We ran DFT-LDA on zirconium titanium silicide (ZrTiSi₂) [P2₁/m, no. 11] (remark: doubtful: it includes the strain energy of another functional's geometry) and found that its formation energy is -0.9 eV/atom. When SnSiGe₂ (100) [Pmn2₁, no. 31] (10.3-Å-thick slab passivated with hydrogen) is calculated with MACE-MPA-0 (machine-learned potential), the γ (relative to bulk and molecular H₂) is 0.231 J/m2.